Computed values

According to r2SCAN ΔSCF on r2SCAN+rVV10 geometries, a surface Hf atom (bonded to 5 O and F, and to N of the adsorbate; 3.4 Å below the adsorbate-free surface's top heavy atom) beside intact adsorbed trisilylamine on amorphous HfO2 with 6.7 F per nm² (coverage 0.84 per nm²) (remark: its lab check passed, but had no case like this; one small patch, and a learned potential made the glass; the surface is metastable, as it has a lower form; its calibration, in a metal, may not carry over; less sure for a transition metal in a compound) has a core-level Hf 4f7/2 binding energy (from the vacuum level of the adsorbate-free surface, calibrated to one measured line) of 22.39 eV.